First-principles data

α-cristobalite SiO2(101) with a single-silanol density of 4.9 nm⁻², reaction Si-O-H* + AlMe3 → Si-O-AlMe2* + CH4 (next cycle's ligand exchange; following O-H* + SiCl4 → O-SiCl3* + HCl and then O-SiCl3* + H2O → O-SiCl2(OH)* + HCl and then O-SiCl2(OH)* + H2O → O-SiCl(OH)2* + HCl and then O-SiCl(OH)2* + H2O → O-Si(OH)3* + HCl; the grafted Si is bonded to one O of the surface), computational cell spanning 1.63 nm^2 by transition-state theory on r²SCAN+rVV10 (remark: this method missed its lab check on barriers) => base-10 logarithm of the forward reaction rate constant (s⁻¹) from the adsorbed complex at 100 °C 7.0, base-10 logarithm of the forward reaction rate constant (s⁻¹) from the adsorbed complex at 200 °C 8.4, base-10 logarithm of the forward reaction rate constant (s⁻¹) from the adsorbed complex at 300 °C 9.2, base-10 logarithm of the forward reaction rate constant (s⁻¹) from the adsorbed complex at 400 °C 9.8